DFT results

* 5-fold site of α-AlF₃(01-12), ligand transfer F* + BCl3 → Cl* + BFCl2, which hands Cl to a top Al atom (originally bonded to 5 F; already with 1 Cl in place of as many F), 1.92 nm² supercell: rev-vdW-DF2//r2SCAN+rVV10 (remark: not checked against measurements; other bonds change too; the ligand ends on another atom) ΔE_reaction, most strongly bound state found to noninteracting products 0.91 eV
* the reaction CH3CH2OH* → CH3CHOH* + H* on Mo(110) precovered with 3.6 PF3 per nm², 1.12 nm² cell: rev-vdW-DF2 (remark: not checked against measurements) ΔEr (each adsorbed species calculated separately) -0.35 eV
* H transfer from adsorbed N₂H₄ to adsorbed acac, giving Hacac* + NH₂NH*, on Pt(111), Hacac: acetylacetone (enol), acac: acetylacetonate: optB88-vdW//rev-vdW-DF2 (remark: not checked against measurements) ΔEr (each adsorbed species calculated separately) -0.23 eV
* reaction CH₃CH₂OH* → CH₃CH₂O* + H* on Ru(0001) precovered with 1.3 DMBD per nm², 1.59 nm² cell, dmbd: 2,3-dimethylbutadiene: RPBE//rev-vdW-DF2 (remark: not checked against measurements) ΔEr (each adsorbed species calculated separately) -0.49 eV
* dissociation of adsorbed CH₃CH₂I into adsorbed C₂H₅ and I on PF₃-precovered Ir(111) (2.9 PF₃ per nm²), supercell area of 1.03 nm²: optB88-vdW//rev-vdW-DF2 (remark: not checked against measurements) ΔEr (each adsorbed species calculated separately) -1.12 eV
* CH₃CH₂OH* → CH₃CHOH* + H* on Rh(111) precovered with 9.9 F/nm², supercell area of 1.01 nm²: RPBE//rev-vdW-DF2 (remark: not checked against measurements; includes a transfer of charge that depends on the cell, and is probably overstated) ΔEr (each adsorbed species calculated separately) -0.56 eV
* amorphous SiO2 of low density, reaction Si-O + NH3 → Si-NH2 + H-O of one molecule with one Si-O bond, at one 1.63 Å bond picked as typical, with the attacked Si bonded to 4 O, and the leaving O to 2 Si at an angle of 136° to the bond: r2SCAN on r2SCAN+rVV10 geometries (remark: the same calculation in r2SCAN+rVV10 missed its lab check on reaction energies; the glass is a bond-switching model) energy of reaction from the separated gas molecule and glass, negative when energetically favored 1.03 eV
* amorphous Si3N4 with 4.3 NH2 and 4.3 NH per nm², etch step (*N)SiF3 + HF(g) + HF(g) → *NH + HF(g) + SiF4(g) (HF breaking the last Si-N back bond, with a second HF as the proton's relay; once the site has reacted with 2 HF), initial bond lengths at one Si site: Si–F 1.58, 1.58, 1.58 Å, Si–N 1.67 Å, cell area 1.16 nm²: ωB97M-V//r2SCAN+rVV10 (remark: not checked against measurements; its edge-sharing tetrahedra may be unusually reactive; one patch of a glass that a learned potential made; one site of one small amorphous model; the surface is metastable, as it has a lower form) reaction energy from the separated reactants to the separated products -0.10 eV, E(adsorbed products) − E(separated reactants) -1.08 eV, combined desorption energy of the two gas-phase products 0.98 eV
* CHNH₂* → CHNH* + H* on Al/Cu-terminated η2-CuAl(001) (axes b < c < a): rev-vdW-DF2 (remark: not checked against measurements) ΔEr (each adsorbed species calculated separately) -0.16 eV
* the reaction MoF2* → MoF* + F* on Si-terminated Mo5Si3(110): optB88-vdW//rev-vdW-DF2 (remark: this method puts whole depositions too far uphill) ΔEr (each adsorbed species calculated separately) -0.43 eV
* splitting of adsorbed CH₃CH₂CH₂CH into adsorbed CH₃CH₂CH₂C and one hydrogen adatom on the silicon-terminated (10-11) plane of hexagonal MoSi₂: rev-vdW-DF2 (remark: not checked against measurements) ΔEr (each adsorbed species calculated separately) 0.18 eV
* the reaction Al(CH3CH(CH2)CH3)(CH2CHCH2)* → Al(CH2CHCH2)* + CH3CH(CH2)CH3* on Al-terminated NiAl(100): rev-vdW-DF2 (remark: this method puts whole depositions too far uphill) ΔEr (each adsorbed species calculated separately) -0.21 eV